Calculated properties

Crystal & System & Theory & Remark & Energy from the valence band maximum to the vacuum level (average of both surfaces) [eV] & Mean electron affinity of the two faces [eV] & Calculated E_g (counting any surface states) [eV] \\
\hline
isolated slab with 6 metal-atom layers built from bulk P42/nmc ZrO₂ in the (101) orientation & a × b × c = 3.6 × 3.6 × 5.2 Å for indexing, unterminated, 1 Hf_Zr in a 45 Å² surface cell, dopants in the central cation layers & r²SCAN+rVV10 & not checked against measurements; the k-mesh can miss a band edge & 7.14 & 2.91 & 4.23 \\